First-principles data

1. a-Si3N4 slab terminated by NH2 (4.3 nm⁻²) and NH (4.3 nm⁻²), TiCl4 adsorbed on a full inhibitor layer of acetic acid (bound by AcOH + NH2* → C2H3O2* + NH3; 4.3 per nm²), less one molecule per cell,, 1.16 nm² cell: transition-state theory on optB88-vdW//r2SCAN+rVV10 (remark: not checked against measurements; one patch of a glass that a learned potential made; the slab has a lower form; with estimated vibrations) Arrhenius activation energy Ea,des for desorption of the intact molecule, T = 250 °C 1.43 eV, lg(k_des/s⁻¹), molecular desorption, T = 150 °C 0.3, lg(k_des/s⁻¹), molecular desorption, T = 250 °C 3.6, lg(k_des/s⁻¹), molecular desorption, T = 350 °C 5.8
2. amorphous SiO2 surface with an OH density of 4.1 nm⁻², tetrakis(dimethylamido)hafnium adsorbed on a full inhibitor layer of 2,2,6,6-tetramethyl-3,5-heptanedione (enol) (bound by Hthd + OH* → C11H19O2* + H2O; 1.4 per nm²), less one molecule per cell,, 1.45 nm² cell: transition-state theory on ωB97M-V//r2SCAN+rVV10 (remark: not checked against measurements; one patch of a glass that a learned potential made; the slab has a lower form; with estimated vibrations) Arrhenius activation energy Ea,des for desorption of the intact molecule, T = 250 °C 1.19 eV, lg(k_des/s⁻¹), molecular desorption, T = 150 °C 8.1, lg(k_des/s⁻¹), molecular desorption, T = 250 °C 10.8, lg(k_des/s⁻¹), molecular desorption, T = 350 °C 12.6
3. amorphous Al2O3 surface with an OH density of 7.2 nm⁻², MoO2Cl2 adsorbed on a full inhibitor layer of trichloro(propyl)silane (bound by Si(nPr)Cl3 + H* → SiC3H7Cl2* + HCl; 2.7 per nm²), less one molecule per cell,, 1.11 nm² cell: transition-state theory on ωB97M-V//r2SCAN+rVV10 (remark: not checked against measurements; one patch of a glass that a learned potential made; the slab has a lower form; with estimated vibrations) Arrhenius activation energy Ea,des for desorption of the intact molecule, T = 400 °C 1.14 eV, lg(k_des/s⁻¹), molecular desorption, T = 250 °C 7.4, lg(k_des/s⁻¹), molecular desorption, T = 400 °C 9.8, lg(k_des/s⁻¹), molecular desorption, T = 550 °C 11.4
4. pristine Mo(110), H2O adsorbed on a full inhibitor layer of acetic acid (bound by AcOH → C2H3O* + O* + ½ H2; 3.9 per nm²), 1.54 nm² cell: transition-state theory on rev-vdW-DF2//r2SCAN+rVV10 (remark: r2SCAN+rVV10 missed its lab check on layers' densities and losses) Arrhenius activation energy Ea,des for desorption of the intact molecule, T = 250 °C 0.33 eV, lg(k_des/s⁻¹), molecular desorption, T = 150 °C 11.1, lg(k_des/s⁻¹), molecular desorption, T = 250 °C 11.8, lg(k_des/s⁻¹), molecular desorption, T = 350 °C 12.3, lg(k_des/s⁻¹), molecular desorption, T = 450 °C 12.7
5. amorphous Ta2O5 surface with an OH density of 4.7 nm⁻², tetrakis(tert-butoxo)hafnium adsorbed, 1.27 nm² cell: transition-state theory on ωB97M-V//r2SCAN+rVV10 (remark: not checked against measurements; crowded by its periodic images; one patch of a glass that a learned potential made; the slab has a lower form) Arrhenius activation energy Ea,des for desorption of the intact molecule, T = 250 °C 2.46 eV, lg(k_des/s⁻¹), molecular desorption, T = 150 °C -7.4, lg(k_des/s⁻¹), molecular desorption, T = 250 °C -1.7, lg(k_des/s⁻¹), molecular desorption, T = 350 °C 2.1, lg(k_des/s⁻¹), molecular desorption, T = 450 °C 4.8
6. amorphous HfO2 surface with an OH density of 6.7 nm⁻², butyltrihydroxysilane adsorbed, 1.19 nm² cell: transition-state theory on optB88-vdW//r2SCAN+rVV10 (remark: not checked against measurements; one patch of a glass that a learned potential made) Arrhenius activation energy Ea,des for desorption of the intact molecule, T = 250 °C 1.84 eV, lg(k_des/s⁻¹), molecular desorption, T = 150 °C -1.4, lg(k_des/s⁻¹), molecular desorption, T = 250 °C 2.8, lg(k_des/s⁻¹), molecular desorption, T = 350 °C 5.7, lg(k_des/s⁻¹), molecular desorption, T = 450 °C 7.7
7. clean TiSi2(001) with the C54 structure, tetraisopropoxohafnium adsorbed, 1.57 nm² cell: transition-state theory on r2SCAN+rVV10 (remark: not checked against measurements; includes a rearrangement of the surface; the slab has a lower form) Arrhenius activation energy Ea,des for desorption of the intact molecule, T = 250 °C 4.12 eV, log10 of the prefactor of molecular desorption in s⁻¹ at 250 °C 23.2, lg(k_des/s⁻¹), molecular desorption, T = 150 °C -25.9, lg(k_des/s⁻¹), molecular desorption, T = 250 °C -16.5, lg(k_des/s⁻¹), molecular desorption, T = 350 °C -10.1, lg(k_des/s⁻¹), molecular desorption, T = 450 °C -5.5
8. pristine Ru(0001), HfCl4 adsorbed on a full inhibitor layer of benzotriazole (bound by benzotriazole → C6H5N3*; 1.9 per nm²), 1.57 nm² cell: transition-state theory on rev-vdW-DF2//r2SCAN+rVV10 (remark: not checked against measurements; with estimated vibrations) Arrhenius activation energy Ea,des for desorption of the intact molecule, T = 250 °C 2.16 eV, lg(k_des/s⁻¹), molecular desorption, T = 150 °C -8.1, lg(k_des/s⁻¹), molecular desorption, T = 250 °C -3.2, lg(k_des/s⁻¹), molecular desorption, T = 350 °C 0.1
9. amorphous TiO2 surface with an OH density of 4.1 nm⁻², HfCl4 adsorbed on a full inhibitor layer of butylphosphonic acid (bound by BuPO3H2 + OH* → PC4H10O3* + H2O; 3.4 per nm²), less one molecule per cell,, 1.46 nm² cell: transition-state theory on HSE06-D3(BJ)//r2SCAN+rVV10 (remark: not checked against measurements; a better pose may have been missed; one patch of a glass that a learned potential made; the reference layer relaxed to a lower form; with estimated vibrations) Arrhenius activation energy Ea,des for desorption of the intact molecule, T = 250 °C 1.43 eV, lg(k_des/s⁻¹), molecular desorption, T = 150 °C 0.2, lg(k_des/s⁻¹), molecular desorption, T = 250 °C 3.4, lg(k_des/s⁻¹), molecular desorption, T = 350 °C 5.6
10. pristine W(110), HfCl4 adsorbed on a full inhibitor layer of 1,2-ethanedithiol (bound by ethanedithiol → C2H4* + 2 S* + H2; 2.0 per nm²), 1.48 nm² cell: transition-state theory on r2SCAN+rVV10 (remark: not checked against measurements; the inhibitors move aside, over an unknown barrier; with estimated vibrations) Arrhenius activation energy Ea,des for desorption of the intact molecule, T = 250 °C 1.09 eV, log10 of the prefactor of molecular desorption in s⁻¹ at 250 °C 18.3, lg(k_des/s⁻¹), molecular desorption, T = 150 °C 5.3, lg(k_des/s⁻¹), molecular desorption, T = 250 °C 7.8, lg(k_des/s⁻¹), molecular desorption, T = 350 °C 9.5
11. clean TiN(100) surface, butanethiol adsorbed, 1.16 nm² cell: transition-state theory on r2SCAN+rVV10 (remark: not checked against measurements) Arrhenius activation energy Ea,des for desorption of the intact molecule, T = 250 °C 0.97 eV, log10 of the prefactor of molecular desorption in s⁻¹ at 250 °C 17.6, lg(k_des/s⁻¹), molecular desorption, T = 150 °C 6.0, lg(k_des/s⁻¹), molecular desorption, T = 250 °C 8.3, lg(k_des/s⁻¹), molecular desorption, T = 350 °C 9.8, lg(k_des/s⁻¹), molecular desorption, T = 450 °C 10.8
12. pristine Cu(111), methanethiol adsorbed, 0.88 nm² cell: transition-state theory on r2SCAN+rVV10 Arrhenius activation energy Ea,des for desorption of the intact molecule, T = 250 °C 0.76 eV, log10 of the prefactor of molecular desorption in s⁻¹ at 250 °C 16.0, lg(k_des/s⁻¹), molecular desorption, T = 150 °C 6.9, lg(k_des/s⁻¹), molecular desorption, T = 250 °C 8.7, lg(k_des/s⁻¹), molecular desorption, T = 350 °C 9.8, lg(k_des/s⁻¹), molecular desorption, T = 450 °C 10.6
13. pristine Pt(111), MoCl5 adsorbed on a full inhibitor layer of aniline (bound by aniline → aniline*; 1.8 per nm²), less one molecule per cell,, 1.67 nm² cell: transition-state theory on rev-vdW-DF2//r2SCAN+rVV10 (remark: not checked against measurements; with estimated vibrations) Arrhenius activation energy Ea,des for desorption of the intact molecule, T = 400 °C 2.88 eV, lg(k_des/s⁻¹), molecular desorption, T = 250 °C -9.6, lg(k_des/s⁻¹), molecular desorption, T = 400 °C -3.4, lg(k_des/s⁻¹), molecular desorption, T = 550 °C 0.5
14. Co(0001), with a full layer of H in fcc hollows, butanethiol adsorbed, 0.84 nm² cell: transition-state theory on rev-vdW-DF2//r2SCAN+rVV10 (remark: not checked against measurements) Arrhenius activation energy Ea,des for desorption of the intact molecule, T = 250 °C 0.43 eV, lg(k_des/s⁻¹), molecular desorption, T = 150 °C 11.5, lg(k_des/s⁻¹), molecular desorption, T = 250 °C 12.5
15. AlN(0001) with its topmost Al atoms 75% NH2-capped and 25% NH3-capped, following MoOCl4 chemisorption via N-H* + MoOCl4 → N-MoOCl3* + HCl, H2 adsorbed, 1.00 nm² cell: transition-state theory on optB88-vdW//r2SCAN+rVV10 (remark: not checked against measurements; the polar slab has an unscreened field; the precursor's own reaction is doubtful; the reference surface relaxed to a lower form) Arrhenius activation energy Ea,des for desorption of the intact molecule, T = 250 °C 0.00 eV, lg(k_des/s⁻¹), molecular desorption, T = 150 °C 12.4, lg(k_des/s⁻¹), molecular desorption, T = 250 °C 12.5, lg(k_des/s⁻¹), molecular desorption, T = 350 °C 12.5, lg(k_des/s⁻¹), molecular desorption, T = 450 °C 12.4
16. disordered RuO2/Ru(0001) with 3.8 OH nm⁻², a stand-in for ruthenium's native oxide, tetrakis(dimethylamido)hafnium adsorbed, 1.57 nm² cell: transition-state theory on r2SCAN+rVV10 (remark: not checked against measurements; a structure isn't fully relaxed; includes a change of the surface's moments; includes a rearrangement of the surface; one patch of a glass that a learned potential made) Arrhenius activation energy Ea,des for desorption of the intact molecule, T = 250 °C 3.65 eV, log10 of the prefactor of molecular desorption in s⁻¹ at 250 °C 22.7, lg(k_des/s⁻¹), molecular desorption, T = 150 °C -20.9, lg(k_des/s⁻¹), molecular desorption, T = 250 °C -12.5, lg(k_des/s⁻¹), molecular desorption, T = 350 °C -6.9, lg(k_des/s⁻¹), molecular desorption, T = 450 °C -2.8
17. adsorbate-free Si(100) with p(2×2) dimer buckling, GeCl4 adsorbed, 1.18 nm² cell: transition-state theory on r2SCAN+rVV10 (remark: a lower, reacted state exists) Arrhenius activation energy Ea,des for desorption of the intact molecule, T = 250 °C 0.34 eV, log10 of the prefactor of molecular desorption in s⁻¹ at 250 °C 15.7, lg(k_des/s⁻¹), molecular desorption, T = 150 °C 11.6, lg(k_des/s⁻¹), molecular desorption, T = 250 °C 12.4, lg(k_des/s⁻¹), molecular desorption, T = 350 °C 12.9
18. adsorbate-free Ge(100) with p(2×2) dimer buckling, SiCl4 adsorbed, 1.28 nm² cell: transition-state theory on HSE06-D3(BJ)//r2SCAN+rVV10 (remark: not checked against measurements) Arrhenius activation energy Ea,des for desorption of the intact molecule, T = 250 °C 0.52 eV, lg(k_des/s⁻¹), molecular desorption, T = 150 °C 9.3, lg(k_des/s⁻¹), molecular desorption, T = 250 °C 10.5, lg(k_des/s⁻¹), molecular desorption, T = 350 °C 11.3, lg(k_des/s⁻¹), molecular desorption, T = 450 °C 11.9
19. amorphous WO3 with 4.1 OH/nm² (model of the native oxide on W), MoCl5 adsorbed on a full inhibitor layer of butylphosphonic acid (bound by BuPO3H2 + OH* → PC4H10O3* + H2O; 1.4 per nm²), less one molecule per cell,, 1.46 nm² cell: transition-state theory on HSE06-D3(BJ)//r2SCAN+rVV10 (remark: not checked against measurements; one patch of a glass that a learned potential made; with estimated vibrations) Arrhenius activation energy Ea,des for desorption of the intact molecule, T = 400 °C 1.31 eV, lg(k_des/s⁻¹), molecular desorption, T = 250 °C 5.2, lg(k_des/s⁻¹), molecular desorption, T = 400 °C 8.1, lg(k_des/s⁻¹), molecular desorption, T = 550 °C 9.9